{"compound": "amorphous InGaZnO4 slab bearing 6.9 OH per square nanometer of surface", "system": "band of the O-H stretch of OH bonded to Ga and In (one mode per cell) at the reacting site before the step O-HfCl3* + H2O → O-HfCl2(OH)* + HCl (earlier: HfCl4 binds at O-H and loses Cl as HCl), 1.2 nm² cell", "method": "GGA-PBEsol", "remark": "one small patch, and a learned potential made the glass; other bonds also changed, which the equation doesn't show", "mean length of the stretching bonds [Å]": 0.975}
{"compound": "otherwise H-covered Si(110)", "system": "band of the Si-H stretch of SiH bonded to three Si (3 modes per cell) beside the reacting site before the step SiHCl3(g) → SiCl3* + H* (at two bonded surface atoms (bare Si and bare Si)), 1.3 nm² cell", "method": "r²SCAN+rVV10", "mean length of the stretching bonds [Å]": 1.496, "Cartesian force constant between the bond's two atoms (along the bond) [eV/Å²]": 15.7}
{"compound": "α-cristobalite SiO2(101) slab bearing 4.9 single silanols (≡Si-OH) per square nanometer of surface", "system": "band of the Si-O stretch of OH bonded to Si (mixed with the bend of OH bonded to Si; motion of the slab's own bonds; the lower in wavenumber of 2 such; one mode per cell) at the reacting site after the step O-HfCl3* + iPrOH → O-HfCl2(OiPr)* + HCl (earlier: HfCl4 binds at O-H and loses Cl as HCl), 1.6 nm² cell", "method": "r²SCAN+rVV10", "remark": "the product may have lower forms", "mean length of the stretching bonds [Å]": 1.622, "Cartesian force constant between the bond's two atoms (along the bond) [eV/Å²]": 27.1, "share of the named motion in the band [%]": 57}
{"compound": "β-Si3N4(0001) with NH2 and NH coverages of 6.0 and 6.0 nm⁻²", "system": "band of the antisymmetric Si-N stretch of NH bonded to two Si (one mode per cell) at the reacting site before the step Ru(dmbd)(CO)3 → Ru(dmbd)(CO)2* + CO (dmbd = 2,3-dimethylbutadiene), 1.5 nm² cell", "method": "GGA-PBEsol", "mean length of the stretching bonds [Å]": 1.718}